First-principles data

transition-state theory on r2SCAN+rVV10 gives the reaction Hf(NMe2)4 → HfC8H24N4(H)* (in which the surface's O-H bond parts, with what it took from the surface in brackets; Hf(NMe2)4 = tetrakis(dimethylamido)hafnium) at a full inhibitor layer of FC6H4NH2 (bound by FC6H4NH2 + OH* → C6H5NF* + H2O; 3.3 per nm²), less one molecule per cell, on amorphous HfO2 with 6.7 OH per nm² (1.19 nm² cell, gas at 10 Pa) (remark: not checked against measurements; from a constrained structure, not a true saddle; one patch of a glass that a learned potential made; the product can fall back, so it assumes a further step that takes 1 s; with estimated vibrations) a base-10 logarithm of the per-site net rate in s⁻¹ at 150 °C, assuming no competing reactions of -4.9, a base-10 logarithm of the per-site net rate in s⁻¹ at 250 °C, assuming no competing reactions of -8.0 and a base-10 logarithm of the per-site net rate in s⁻¹ at 350 °C, assuming no competing reactions of -10.0.
transition-state theory on r2SCAN+rVV10 predicts that the reaction Mo(cht)(CO)3 → Mo(cht)(CO)2* + CO* (Mo(cht)(CO)3 = tricarbonyl(cycloheptatriene)molybdenum) at a full inhibitor layer of acetylacetone (enol) (bound by Hacac → C5H7O2* + ½ H2; 3.4 per nm²) on TiN(100) (clean surface) (in-plane cell area 1.78 nm², pressure of the gas 10 Pa) (remark: not checked against measurements; from a constrained structure, not a true saddle; its electronic state is in doubt; the final products' energy is unknown; with estimated vibrations) has a base-10 logarithm of the per-site net rate in s⁻¹ at 150 °C, assuming no competing reactions of -46.1, a base-10 logarithm of the per-site net rate in s⁻¹ at 250 °C, assuming no competing reactions of -37.9 and a base-10 logarithm of the per-site net rate in s⁻¹ at 350 °C, assuming no competing reactions of -32.3.
transition-state theory on rev-vdW-DF2//r2SCAN+rVV10 gives the reaction [C6H5N]H* + HfCl4 → [C6H5N]HfCl3* + HCl at a full inhibitor layer of aniline (bound by aniline → C6H6N* + ½ H2; 2.7 per nm²), less one molecule per cell, on bare tungsten(110) (in-plane cell area 1.48 nm², pressure of the gas 10 Pa) (remark: not checked against measurements; from a constrained structure, not a true saddle; with estimated vibrations) a base-10 logarithm of the per-site net rate in s⁻¹ at 150 °C, assuming no competing reactions of -0.5, a base-10 logarithm of the per-site net rate in s⁻¹ at 250 °C, assuming no competing reactions of 2.3 and a base-10 logarithm of the per-site net rate in s⁻¹ at 350 °C, assuming no competing reactions of 3.8.
transition-state theory on rev-vdW-DF2//r2SCAN+rVV10 gives the reaction O-H* + Al(iBu)3 → O-Al(iBu)2* + isobutane (Al(iBu)3 = triisobutylaluminium) at a full inhibitor layer of (dimethylamino)trimethylsilane (bound by SiMe3(NMe2) + H* → SiC3H9* + C2H7N; 2.8 per nm²) on amorphous SiO$_2$ with 4.1×10¹⁴ OH/cm² (in-plane cell area 1.45 nm², pressure of the gas 10 Pa) (remark: not checked against measurements; one patch of a glass that a learned potential made; the slab has a lower form; with estimated vibrations) a base-10 logarithm of the per-site net rate in s⁻¹ at 150 °C, assuming no competing reactions of -18.2, a base-10 logarithm of the per-site net rate in s⁻¹ at 250 °C, assuming no competing reactions of -15.5 and a base-10 logarithm of the per-site net rate in s⁻¹ at 350 °C, assuming no competing reactions of -13.6.